{"compound": "gas-phase insertion reaction of GeH2 with Ta(CH3)3Cl2 giving Ta(GeH2CH3)(CH3)2Cl2", "method": "transition-state theory with Eckart tunneling on r²SCAN-D4//ωB97X-D3(BJ)", "remark": "the same calculation in ωB97M-V missed its lab check on rates; part of the path wasn't followed, so the barrier may be higher; overstated, as the saddle lies below the reactants; may be far slower at low pressure", "log10 of the rate constant in cm³ molecule⁻¹ s⁻¹ (100 °C, high-pressure limit)": -12.5, "log10 of the rate constant in cm³ molecule⁻¹ s⁻¹ (200 °C, high-pressure limit)": -12.8, "log10 of the rate constant in cm³ molecule⁻¹ s⁻¹ (300 °C, high-pressure limit)": -12.9, "log10 of the rate constant in cm³ molecule⁻¹ s⁻¹ (400 °C, high-pressure limit)": -12.9}
{"compound": "dangling bond on an In atom bonded to two As and one O, close to the interface of In-terminated InAs(001) with Al2O3", "system": "0.7 Å into the InAs from interface 2, the lower cation-terminated (001) face of InAs against Al2O3, total charge 0, reaction: In• + NH3 → In-NH2 + H", "method": "HISS", "remark": "one path at one site in one model; the released atom ends up bonded, not free; a carrier stays in the bands, so the reacting atoms have another charge; not checked against measurements", "reaction energy (final less initial state) [eV]": 1.26}
{"compound": "ordered AlSb0.5As0.5", "space_group": "P-4m2", "system": "potassium-for-aluminum substitution (K_Al), an ordered alloy", "method": "r²SCAN+rVV10 with HSE06 band edges", "remark": "spin-orbit coupling matters here, and is left out", "transition level above valence band (+1/0) [eV]": 0.28, "transition level below conduction band (+1/0) [eV]": 1.06, "transition level above valence band (0/-1) [eV]": 0.70, "transition level below conduction band (0/-1) [eV]": 0.63, "transition level above valence band (-1/-2) [eV]": 0.99, "transition level below conduction band (-1/-2) [eV]": 0.35}
{"compound": "reaction Al(CH3)2Cl* → Al(CH3)Cl* + CH3* on Al/Co-terminated CoAl(110) precovered with 3.3 PF3 per nm²", "system": "0.91 nm² cell", "method": "r²SCAN+rVV10//rev-vdW-DF2", "remark": "the same calculation in rev-vdW-DF2 missed its lab check on clean surfaces' barriers; an adsorbate has partly split; the slab's lower magnetic state isn't used", "activation barrier from the adsorbed reactant [eV]": 0.22}